With r²SCAN, we obtain for Mg3BiPAs2 [P-6m2] a volume per atom of 29.4 Å³/atom.
With PET-OMat-S (machine-learned potential), we obtain for orthorhombic PdTiSi2 [Pmc21, orthorhombic] (-1.5% (001) biaxial strain) a volume per atom of 14.8 Å³/atom.
With CHGNet 0.3.0 (machine-learned potential), we obtain for trigonal ordered In0.5Al0.5YN2 [P3m1, trigonal] (-1% (0001) biaxial strain) a volume per atom of 15.8 Å³/atom.
With LAK, we obtain for tetragonal NbTaCN [P4/mmm, tetragonal] (+2.4% (001) biaxial strain) a volume per atom of 11.8 Å³/atom.
With revPBE+D3(BJ), we obtain for rhombohedral In6GaAs5Sb2 [R3m, rhombohedral] a volume per atom of 29.3 Å³/atom.
With PBEsol+D3(BJ), we obtain for BeZn3Te4 [P3m1] a volume per atom of 25.4 Å³/atom.
With PET-OMat-S (machine-learned potential), we obtain for Al8P5As2Sb [R3m] a volume per atom of 22.5 Å³/atom.
With PBE+D3(BJ), we obtain for NbMoS3Se [P3m1] (+1.2% biaxial strain in the (0001) plane) a volume per atom of 18.9 Å³/atom.